Calculated properties

With r²SCAN+rVV10//rev-vdW-DF2, we obtain for the reaction MoH2(EtCp)2* → MoH2(cyclo[C(CHCH3)CHCHCHCH])(EtCp)* + H* on Mo(110) precovered with 9.1 O per nm² (cell cross-section 1.75 nm^2) (remark: the same calculation in rev-vdW-DF2 missed its lab check on clean surfaces' barriers) a saddle-point energy with respect to the gaseous reactant of -3.60 eV and a transition-state destabilization relative to the clean surface, both energies referenced to the gas (positive = less stable) of 1.32 eV.
With RPBE//rev-vdW-DF2, we obtain for the reaction Rh(cod)(Cp)* → Rh(cyclo[CCHCHCHCH])(cod)* + H* on Rh(111) precovered with 7.6 O per nm² (1.57 nm² cell, cod: 1,5-cyclooctadiene) (remark: the layer has a lower arrangement that the search missed; the layer rearranges into a higher form than its reference, and a lower one may exist; the search may have missed a lower arrangement of the layer; any barrier to entering the layer is left out) a saddle-point energy with respect to the gaseous reactant of 1.10 eV.
With r²SCAN+rVV10//rev-vdW-DF2, we obtain for the elementary step MoO2Cl2* → MoO2Cl* + Cl* on the Si termination of Mo3Si(110) at 11.8 nm⁻² O precoverage (cell cross-section 1.35 nm^2) (remark: the same calculation in rev-vdW-DF2 missed its lab check on clean surfaces' barriers; the layer has a lower arrangement that the search missed; the surface itself rearranges; the layer rearranges into a higher form than its reference, and a lower one may exist; any barrier to entering the layer is left out) a saddle-point energy with respect to the gaseous reactant of -1.36 eV.
With r²SCAN+rVV10//rev-vdW-DF2, we obtain for the reaction SiI3N(C(CH3)(NCH(CH3)2))(CH(CH3)2)* → iPr-amd* + SiI3* on Ni/Si-terminated NiSi(010) (axes b < a < c) (iPr-amd: N,N'-diisopropylacetamidinate) (remark: the same calculation in rev-vdW-DF2 missed its lab check; the surface itself rearranges; a lower path, on which other bonds change too, may exist; only an estimate, as no saddle converged; further bonds break past the saddle) a saddle-point energy with respect to the gaseous reactant of -0.45 eV.
Calculations on the reaction Ru(hfac)2(CO)2* → Ru(hfac)(CO)2* + hfac* on Ru(0001) precovered with 3.8 NH per nm² (1.59 nm² cell, hfac: hexafluoroacetylacetonate) with rev-vdW-DF2 (remark: this method missed its lab check on clean surfaces' barriers; any barrier to entering the layer is left out; DFT didn't follow the whole path) yield a saddle-point energy with respect to the gaseous reactant of -2.17 eV.
With r²SCAN+rVV10//rev-vdW-DF2, we obtain for the cleavage of one H atom from adsorbed SiH2Br2 to form SiHBr2* and H* on the Sc/Si termination of ScSi(010) (axes chosen so that c < a < b) (remark: the same calculation in rev-vdW-DF2 missed its lab check; it probably has a faster way to split; further bonds break past the saddle) a saddle-point energy with respect to the gaseous reactant of -2.55 eV.
With r²SCAN+rVV10//rev-vdW-DF2, we obtain for the decomposition of adsorbed SiHCl3 to adsorbed SiCl3 and adsorbed H on silicon-terminated C54 TiSi2(111) with 8.8 preadsorbed bromine atoms per square nanometer (cell cross-section 1.36 nm^2) (remark: the same calculation in rev-vdW-DF2 missed its lab check on clean surfaces' barriers; the layer has a lower arrangement that the search missed; the surface itself rearranges; the search may have missed a lower arrangement of the layer; may include a further rebuilding of the surface; the layer is metastable) a saddle-point energy with respect to the gaseous reactant of 1.48 eV.
With r²SCAN+rVV10//rev-vdW-DF2, we obtain for the SiH3Cl* → SiH3* + Cl* step on Si-terminated t-MoSi2(112) at a CO precoverage of 9.7 nm⁻² (cell cross-section 1.24 nm^2) (remark: the same calculation in rev-vdW-DF2 missed its lab check on clean surfaces' barriers; the layer has a lower arrangement that the search missed; the surface itself rearranges; counts from the reactant's rearranged layer; the top may be too high, as its layer is in a higher form than the reactant's; may include a further rebuilding of the surface; only an estimate, as no saddle converged) a saddle-point energy with respect to the gaseous reactant of 1.66 eV.
Calculations on the reaction Ir(acac)(CO)2* → Ir(CO)2* + acac* on Ir(211) precovered with 1.6 acac per nm² (1.82 nm² cell, acac: acetylacetonate) with optB88-vdW//rev-vdW-DF2 (remark: the same calculation in rev-vdW-DF2 missed its lab check on clean surfaces' barriers; the layer has a lower arrangement that the search missed; the barrier may be too high, as the path starts above the reactants' lowest state; the layer rearranges into a higher form than its reference, and a lower one may exist; the search may have missed a lower arrangement of the layer) yield a saddle-point energy with respect to the gaseous reactant of -3.07 eV and a transition-state destabilization relative to the clean surface, both energies referenced to the gas (positive = less stable) of 1.14 eV.
With rev-vdW-DF2, we obtain for the decomposition of surface-bound Rh(CH2CHCH2)(CO)2 to surface-bound Rh(CH2CCH2)(CO)2 and H on Si-terminated MnP-type RhSi(011) (b < a < c) bearing an I precoverage of 7.6 per nm² (cell cross-section 1.58 nm^2) (remark: this method missed its lab check on clean surfaces' barriers) a saddle-point energy with respect to the gaseous reactant of 2.42 eV.
Calculations on dissociation of adsorbed Si2H6 into SiH3SiH2* and H* on the Ru/Si-terminated (110) surface of CsCl-type RuSi at a Cl precoverage of 7.2 nm⁻² (cell cross-section 0.97 nm^2) with RPBE//rev-vdW-DF2 (remark: the surface itself rearranges; the layer rearranges into a higher form than its reference, and a lower one may exist; any barrier to entering the layer is left out) yield a saddle-point energy with respect to the gaseous reactant of 0.71 eV.
Calculations on the reaction Al(CH3)2Cl* → Al(CH3)2* + Cl* on Al/Ni-terminated NiAl(110) with 2.4 dmap (1-dimethylamino-2-propoxide) per nm² preadsorbed (1.64 nm² cell, dmap: 1-dimethylamino-2-propoxide) with r²SCAN+rVV10//rev-vdW-DF2 (remark: the same calculation in rev-vdW-DF2 missed its lab check on clean surfaces' barriers; the layer has a lower arrangement that the search missed; any barrier to entering the layer is left out) yield a saddle-point energy with respect to the gaseous reactant of -0.54 eV.
Calculations on the elementary step NbI5* → NbI4* + I* on the Si termination of NbSi2(10-12) at 9.8 nm⁻² H precoverage (cell cross-section 1.53 nm^2) with optB88-vdW//rev-vdW-DF2 (remark: the same calculation in rev-vdW-DF2 missed its lab check on clean surfaces' barriers; the surface itself rearranges; the layer rearranges into a higher form than its reference, and a lower one may exist; any barrier to entering the layer is left out) yield a saddle-point energy with respect to the gaseous reactant of -2.11 eV.
Calculations on Al(CH3)2Cl(ads) → Al(CH3)Cl(ads) + CH3(ads) on RuAl(100) (Al termination, F precoverage 13.0 nm⁻²) (cell cross-section 1.07 nm^2) with RPBE//rev-vdW-DF2 (remark: the barrier may be too high, as the path starts above the reactants' lowest state; the surface itself rearranges; the layer rearranges into a higher form than its reference, and a lower one may exist; any barrier to entering the layer is left out) yield a saddle-point energy with respect to the gaseous reactant of 0.56 eV.
Calculations on the reaction SiH3Cl* → SiH2Cl* + H* on Si-terminated IrSi(011) (axes b < a < c) precovered with 4.4 PF3 per nm² (cell cross-section 1.57 nm^2) with RPBE//rev-vdW-DF2 (remark: any barrier to entering the layer is left out) yield a saddle-point energy with respect to the gaseous reactant of 0.97 eV.
Calculations on the bond scission step AlI3* → AlI2* + I* on the Al/Sc-terminated (111) facet of Al3Sc at an initial coverage of 8.6 Cl* per nm² (cell cross-section 1.16 nm^2) with RPBE//rev-vdW-DF2 (remark: the saddle has no imaginary mode on a rigid slab; any barrier to entering the layer is left out) yield a saddle-point energy with respect to the gaseous reactant of 2.09 eV.
With RPBE//rev-vdW-DF2, we obtain for the reaction AlI3* → AlI2* + I* on Al-terminated Al3Ti(110) precovered with 17.9 Ti per nm² (1.4 nm² cell) (remark: the surface itself rearranges; the program warned about an electronic state; the saddle is mainly another motion than the bond's breaking; further bonds break past the saddle) a saddle-point energy with respect to the gaseous reactant of -2.93 eV.
Calculations on Al(CH3)2Cl* dissociation to Al(CH3)2* + Cl* over I-precovered (6.8 nm⁻²), Al-terminated θ-CuAl2(001) (cell cross-section 1.46 nm^2) with optB88-vdW//rev-vdW-DF2 (remark: the same calculation in rev-vdW-DF2 missed its lab check on clean surfaces' barriers; the saddle has no imaginary mode on a rigid slab; the surface itself rearranges; any barrier to entering the layer is left out) yield a saddle-point energy with respect to the gaseous reactant of 0.01 eV.
With optB88-vdW//rev-vdW-DF2, we obtain for the reaction Co(Me-amd)2* → Co(Me-amd)* + Me-amd* on Co/Si-terminated CoSi(100) precovered with 14.1 Si per nm² (1.56 nm² cell, Me-amd: N,N'-dimethylacetamidinate) (remark: the same calculation in rev-vdW-DF2 missed its lab check on clean surfaces' barriers; the barrier may be far too high, as the path may not begin at the reactant's lowest pose; the surface itself rearranges; the saddle is mainly another motion than the bond's breaking; DFT didn't follow the whole path) a saddle-point energy with respect to the gaseous reactant of -2.93 eV.
With optB88-vdW//rev-vdW-DF2, we obtain for the reaction Al(EtCp)I2* → AlI2* + (EtCp)* on Al/Ir-terminated IrAl(110) (remark: the same calculation in rev-vdW-DF2 missed its lab check; further bonds break past the saddle) a saddle-point energy with respect to the gaseous reactant of -2.78 eV.
Calculations on the reaction Co(tmeda)Cl2* → Co(CH3N(CH2)CH2CH2N(CH3)CH3)Cl2* + H* on Si-terminated CoSi2(111) precovered with 6.1 I per nm² (1.49 nm² cell, tmeda: tetramethylethylenediamine) with optB88-vdW//rev-vdW-DF2 (remark: the same calculation in rev-vdW-DF2 missed its lab check on clean surfaces' barriers; the layer rearranges into a higher form than its reference, and a lower one may exist; the search may have missed a lower arrangement of the layer; the barrier may be too low, as DFT didn't follow the whole path) yield a saddle-point energy with respect to the gaseous reactant of 0.80 eV.
With r²SCAN+rVV10//rev-vdW-DF2, we obtain for the reaction Ta(CH3)3Cl2* → Ta(CH3)3Cl* + Cl* on Si-terminated TaSi2(10-12) precovered with 17.7 Ta per nm² (1.53 nm² cell) (remark: the same calculation in rev-vdW-DF2 missed its lab check on clean surfaces' barriers; the layer has a lower arrangement that the search missed; the barrier may be far too high, as the path may not begin at the reactant's lowest pose; the surface itself rearranges) a saddle-point energy with respect to the gaseous reactant of -5.47 eV and a transition-state destabilization relative to the clean surface, both energies referenced to the gas (positive = less stable) of -4.44 eV.
Calculations on dissociation of adsorbed SiH3Cl into SiH2Cl* and H* on Si-terminated NiSi2(111) bearing 5.2 CH2CHCH2 per nm² (cell cross-section 1.15 nm^2) with RPBE//rev-vdW-DF2 (remark: the layer has a lower arrangement that the search missed; the surface itself rearranges; the layer rearranges into a higher form than its reference, and a lower one may exist; the search may have missed a lower arrangement of the layer) yield a saddle-point energy with respect to the gaseous reactant of 2.41 eV and a transition-state destabilization relative to the clean surface, both energies referenced to the gas (positive = less stable) of 1.65 eV.